Simulation summary

* beta-silicon carbide, Pt-for-C substitution, net charge +2 e: DFT-r2SCAN displacement of Pt from the lattice site 0.01 Å